Formula & Space group & Functional & Atomic volume [Å^3/atom] \\
\hline
Fe$_{3}$Al$_{8}$ & C2/c, no. 15 & DFT (r2SCAN) & 13.6 \\
Ba$_{2}$AgO$_{3}$ & Immm, no. 71 & DFT (r2SCAN) & 18.2 \\